Hf₂SnB (P6₃/mmc)
functional: r2SCAN meta-GGA
ΔHf: -0.65 eV atom⁻¹